Calculated properties

- Au₃Co (R3̄m): r²SCAN average volume per atom 16.3 Å^3/atom
- AsCa₂Cl (P4/mmm): rSCAN average volume per atom 25.6 Å^3/atom